First-principles data

crystalline silicon (Fd-3m) with 7.7×10²⁰ cm⁻³ of magnesium impurities occupying 1.56% of the lattice sites, periodic dopants in charge state q = 0, undoped lattice parameters from r2SCAN, w/o SOC by r²SCAN (remark: not checked against measurements; its carriers are neither clearly free nor bound) -> E_C(doped) − E_C(undoped) with the host cores aligned 0.068 eV, band-unfolding weight of the CBM state 96 %, projection of the CBM state onto Mg 0.6 %, difference in conduction band edge energy between spin channels (minority minus majority) 0.021 eV
InGaZnO4:Sb (R3m, 25% substitution on the Zn site, [Sb] = 3.1×10²¹ cm⁻³), crystal with distinct Ga and Zn layers, neutral supercell doping, frozen undoped r2SCAN lattice, site point group 1, scalar-relativistic (no SOC) by r²SCAN (remark: not checked against measurements; the host is distorted throughout the cell; another form is close in energy, and other methods may prefer it) -> E_C(doped) − E_C(undoped) with the host cores aligned 0.769 eV, band-unfolding weight of the CBM state 56 %, projection of the CBM state onto Sb 14 %
Zn2SnO4 (P4122) with Al on 12.5% of the Zn sites (3.1×10²¹ cm⁻³), periodic array of neutral dopants, site beside 6 O, at the undoped r2SCAN lattice, no spin-orbit coupling by r²SCAN (remark: not checked against measurements) -> E_C(doped) − E_C(undoped) with the host cores aligned -0.178 eV, band-unfolding weight of the CBM state 99 %, projection of the CBM state onto Al 2.2 %
GaN (P63mc) with As on 2.78% of the N sites (1.2×10²¹ cm⁻³), periodic array of neutral dopants, at the undoped r2SCAN lattice, no spin-orbit coupling by r²SCAN (remark: not checked against measurements) -> E_C(doped) − E_C(undoped) with the host cores aligned 0.063 eV, band-unfolding weight of the CBM state 95 %, projection of the CBM state onto As 0.9 %
N-site-doped GaN (P63mc, [Sb]/([Sb]+[N]) = 6.25%, N_Sb = 2.7×10²¹ cm⁻³), periodic dopants in charge state q = 0, undoped lattice parameters from r2SCAN, w/o SOC by HSE06 on r2SCAN geometries (remark: not checked against measurements) -> E_C(doped) − E_C(undoped) with the host cores aligned -0.111 eV, band-unfolding weight of the CBM state 77 %, projection of the CBM state onto Sb 0.8 %
c-Si (Fd-3m) at a substitutional V doping level of 7.7×10²⁰ cm⁻³ (atomic fraction 1.56%), periodic dopants in charge state q = 0, undoped lattice parameters from r2SCAN, w/o SOC by TASK on r2SCAN geometries (remark: not checked against measurements; its carriers are neither clearly free nor bound) -> E_C(doped) − E_C(undoped) with the host cores aligned 0.070 eV, band-unfolding weight of the CBM state 77 %, projection of the CBM state onto V 12 %, difference in conduction band edge energy between spin channels (minority minus majority) -0.003 eV
c-Si (Fd-3m) at a substitutional V doping level of 3.9×10²⁰ cm⁻³ (atomic fraction 0.781%), periodic dopants in charge state q = 0, undoped lattice parameters from r2SCAN, w/o SOC by LAK on r2SCAN geometries (remark: not checked against measurements; its carriers are neither clearly free nor bound) -> E_C(doped) − E_C(undoped) with the host cores aligned 0.030 eV, band-unfolding weight of the CBM state 91 %, projection of the CBM state onto V 5.3 %, difference in conduction band edge energy between spin channels (minority minus majority) -0.009 eV